[r²SCAN] amorphous iron-cobalt-niobium-boron (74 at.% Fe, 7 at.% Co, 6 at.% Nb and 13 at.% B) (remark: a learned potential made the glass): density (d) = 7.657 g/cm³, ⟨CN⟩ = 12.48, bond length averaged over all bonds = 2.541 Å, per-atom formation energy = 0.055 eV/atom
[r2SCAN+rVV10] amorphous Si-doped Al₂O₃ (23 cation % Si) (remark: a learned potential made the glass): mass per unit volume = 2.96 g/cm³
[r²SCAN] amorphous iron-silicon-boron (56 at.% Fe, 20 at.% Si and 24 at.% B) (remark: a learned potential made the glass): mass per unit volume = 6.42 g/cm³
[r2SCAN+rVV10] amorphous Sb23Si6Te60S11 (remark: a learned potential made the glass): density (d) = 5.331 g/cm³, elastic modulus (E) = 19.954 GPa, ⟨CN⟩ = 2.558, bond length averaged over all bonds = 2.747 Å, per-atom formation energy = -0.056 eV/atom